Simulation summary

Formula  Symmetry  Functional  net magnetic moment μ [Bohr magnetons per atom]
Bi1 Cd1 Se1  R-3m  r2SCAN+rVV10  0.00
Ba2 H1  P-4m2  r2SCAN+rVV10  0.00
Cd1 O3 Si1  R-3c  hybrid DFT (HSE06)  0.00
B2 Mn1 Ti2  P4/mbm  DFT (r2SCAN)  0.00